transition-state theory on HSE06-D3(BJ)//r2SCAN+rVV10 gives dimethylbis(methylcyclopentadienyl)hafnium adsorbed on a full inhibitor layer of bis(dimethylamino)dimethylsilane (bound by SiMe2(NMe2)2 + H* → SiC4H12N* + C2H7N; 2.1 per nm²), less one molecule per cell, on amorphous SiO₂ surface bearing 4.1 OH groups per nm² (1.45 nm² cell) (remark: not checked against measurements; one patch of a glass that a learned potential made; the reference layer relaxed to a lower form; the slab has a lower form; with estimated vibrations) an Arrhenius activation energy of molecular desorption at 250 °C of 0.91 eV, a log10 of the rate coefficient for molecular desorption in s⁻¹ at 150 °C of 7.5, a log10 of the rate coefficient for molecular desorption in s⁻¹ at 250 °C of 9.6 and a log10 of the rate coefficient for molecular desorption in s⁻¹ at 350 °C of 11.0.